First-principles data

| Compound | Symmetry | Functional | Remark | Formation enthalpy [eV per atom] | expt. |
|---|---|---|---|---|---|
| GaAlSb2 | P3m1 | GGA-PBE | - | -0.2 | - |
| SrMgCuP2 | P3m1 | GGA-PBE | - | -0.7 | - |
| Sr₂MgWSe₆ | I4/m, #87 | r²SCAN | doubtful: it includes the strain energy of another functional's geometry | -1.2 | - |
| TiNiCu₂Al₈ | P422, #89 | RPBE | doubtful: it includes the strain energy of another functional's geometry | -0.1 | - |
| WGeC₂ | P3m1, #156 | PET-OMat-S (machine-learned potential) | - | 0.6 | - |
| Na₂Fe₂Ge₂O₇ | Ama2, #40 | PBE+U | - | -2.0 | - |
| Zn₄Se₃Te | P3m1, #156 | r²SCAN | doubtful: it includes the strain energy of another functional's geometry | -0.7 | - |
| Ta₅TiC₆ | C2/m, #12 | GGA-PBEsol | - | -0.7 | - |
| ScGa₂AlN₄ | P3m1, #156 | GGA-PBE | - | -0.9 | - |
| Pt₃Pd₃GeSi₂ | P6̄2m, #189 | RPBE | doubtful: it includes the strain energy of another functional's geometry | -0.6 | - |
| Ba₂VNbO₆ | P4/mmm, #123 | GGA-PBEsol | - | -2.9 | - |
| Hf₃Ti₂N₅ | Immm, #71 | GGA-PBEsol | - | -1.9 | - |
| In2Ga3As5 | R3m | GGA-PBE | - | -0.3 | - |
| scrutinyite-type tin dioxide | - | RPBE | doubtful: it includes the strain energy of another functional's geometry | -1.4 | SnO2 (tetragonal, P42/mnm): formation enthalpy = -580.7 kJ/mol (298 K) |
| titanium orthosilicate (TiSiO₄) | F4̄3m, #216 | GGA-PBEsol | doubtful: it includes the strain energy of another functional's geometry | -2.9 | - |
| CuSn | R3̄m, #166 | r²SCAN | - | 0.2 | - |
| AlB₄As₅ | R3m, #160 | PET-OMat-S (machine-learned potential) | doubtful: it includes the strain energy of another functional's geometry | 0.0 | - |
| CGeSi₆ | P3m1, #156 | PET-MAD-S 1.6 (machine-learned potential) | - | 0.3 | - |
| Cd₃SSe₂ | Cm, #8 | PBE+D3(BJ) | doubtful: it includes the strain energy of another functional's geometry | -0.6 | - |
| TlScS₂ | P6₃/mmc, #194 | GGA-PBEsol | - | -1.4 | - |
| Pb₃CdSn₂Se₆ | Cmmm, #65 | MS2 | doubtful: it includes the strain energy of another functional's geometry | -0.5 | - |
| HfNbCN | P4/mmm, #123 | GGA-PBEsol | - | -1.3 | - |
| NiW₂ | Fm3̄m, #225 | GGA-PBE | - | 0.8 | - |
| Hf₂Nb₂TiC₅ | R3m, #160 | SevenNet-l3i5 (machine-learned potential) | - | -0.8 | - |